Calculated properties

a free-standing (001) film of 2 cation layers cut from tetragonal (P42/nmc) ZrO2, indexed on a 3.6 × 3.6 × 5.2 Å cell, with 2 H2O taken up on each face per 26 Å² cell / r²SCAN on r²SCAN+rVV10 geometries (remark: the same calculation in r2SCAN+rVV10 missed its lab check; the film left that phase as it relaxed, and what it became depends on the search) / ΔE_ads per H2O vs. the bare slab (exothermic if negative) -1.202 eV
polar o-phase (Pca21) HfO2 (001) film with 6 layers of metal ions and vacuum on both sides, polar axis [001], substitutions of 2 F for one O, 1 per side per 26 Å², surfaces named by the polarization before relaxation / r²SCAN+rVV10 (remark: not checked against measurements; the film left that phase as it relaxed, and what it became depends on the search; rough, as the bare film leaves this phase) / reaction energy ΔEr of the pristine film with HF, releasing H2O, per O replaced by 2 F (negative if favourable) -2.674 eV
polar o-phase (Pca21) Hf0.5Zr0.5O2 (101) film with 8 layers of metal ions and vacuum on both sides, polar axis c, Hf and Zr in alternate planes, at -1.5% biaxial strain, with 1 × (OH⁻ added on the positive face and H⁺ added on the negative face) per 36 Å² cell / PBEsol on r²SCAN+rVV10 geometries (remark: not checked against measurements; rough, as the bare film leaves this phase) / H2O uptake energy of the bare film, normalised to the number of charge pairs placed on its faces (negative if favourable) -3.083 eV